Compound	Space group	System	Functional	Remark	Result
forsterite (magnesium orthosilicate)	-	(1 0 0) surface plane	r2SCAN	-	ΔE_ads(H2O) at a metal/metalloid cation site -1.34 eV; ΔE_ads(NH3) at a metal/metalloid cation site -1.42 eV; relative energy of adsorption ΔEad(H2O) − ΔEad(NH3) at a surface metal or metalloid ion 0.09 eV
NiO4Te(1 0 -1) surface	P2_1/c	-	r2SCAN	-	ΔE_ads(H2O) at a metal/metalloid cation site -1.33 eV; ΔE_ads(CO) at a metal/metalloid cation site -0.66 eV; relative energy of adsorption ΔEad(CO) − ΔEad(H2O) at a surface metal or metalloid ion 0.67 eV
LaO6Ti2Y(0 1 0) surface	Pmc2_1	-	r²SCAN+U	with the H2O split	ΔE_ads(H2O) at a metal/metalloid cation site -1.86 eV; relative energy of adsorption ΔEad(CO) − ΔEad(H2O) at a surface metal or metalloid ion 0.61 eV
zircon-type yttrium orthovanadate(1 0 0) surface	-	-	r2SCAN	-	ΔE_ads(H2O) at a metal/metalloid cation site -0.87 eV; ΔE_ads(NH3) at a metal/metalloid cation site -0.98 eV; relative energy of adsorption ΔEad(H2O) − ΔEad(NH3) at a surface metal or metalloid ion 0.11 eV
grossite (CA2)	-	(1 0 0) surface plane	r2SCAN	-	ΔE_ads(H2O) at a metal/metalloid cation site -0.58 eV; ΔE_ads(NH3) at a metal/metalloid cation site -0.63 eV; relative energy of adsorption ΔEad(H2O) − ΔEad(NH3) at a surface metal or metalloid ion 0.04 eV
wolframite-type iron(II) tungstate(0 1 0) surface	-	-	r2SCAN	-	ΔE_ads(H2O) at a metal/metalloid cation site -0.89 eV; ΔE_ads(CO) at a metal/metalloid cation site -0.70 eV; relative energy of adsorption ΔEad(CO) − ΔEad(H2O) at a surface metal or metalloid ion 0.19 eV
K2MgO10P2W(0 1 0) surface	P1	on: cation	r2SCAN	with the H2O split	ΔE_ads(H2O) at a metal/metalloid cation site -1.84 eV; relative energy of adsorption ΔEad(H2O) − ΔEad(NH3) at a surface metal or metalloid ion -0.11 eV
zircon (ZrSiO4)	-	(1 0 0) surface plane	r2SCAN	-	ΔE_ads(H2O) at a metal/metalloid cation site -1.04 eV; ΔE_ads(NH3) at a metal/metalloid cation site -1.20 eV; relative energy of adsorption ΔEad(H2O) − ΔEad(NH3) at a surface metal or metalloid ion 0.16 eV